Computed values

Crystal; Space group; Case; Method; Result
Nb2WCN2; P3m1; (11-20) surface, 4.4 Å film; DFT-PBE; theoretical band gap 0.0 eV
Sn3Ge2SiN8; Imm2; Ga_Ge defect, 1 out of 4; DFT-PBE; substitution energy 0.5 eV
tetrataenite (FeNi); -; (101) surface, 8.2 Å slab; DFT-PBEsol; net moment 1.7 μB/atom
Janus PtSSe; P3m1; nanosheet, 2 monolayers; optB88-vdW; theoretical smallest direct gap 0.920 eV
Al4Rh3Ru; Im-3m; -; PET-MAD-S 1.6 (machine-learned potential); "shear modulus (Hill average) 115.2 GPa; Young's modulus (Hill average) 286.0 GPa; highest zone-centre vibration of the computed cell 346.8 cm⁻¹; energy of mixing from RhAl and RuAl in the Pm-3m structure -39.47 meV/atom; Poisson's ratio (Hill average) 0.242; longitudinal speed of sound in a polycrystal 6.461 km/s"
Y2GeI2; R-3m; nanosheet, 2 monolayers; PBE+D3(BJ); "mean distance to the nearest neighbour 2.979 Å; height between the outermost atoms 17.59 Å; mean spacing of the layers 10.48 Å"
TiWSiGe; Pmm2; V_Ge^{0} defect (next to 2 Ge, 4 Si, 4 Ti and 2 W), simulation box of 32 atoms; r²SCAN+rVV10; density of states within about 0.4 eV of the Fermi level 0.487 states/eV per atom
luzonite-type GaIn3As4; P-43m; V_In^{0} defect, simulation box of 32 atoms; DFT-PBE; theoretical gap between filled and empty levels 0.000 eV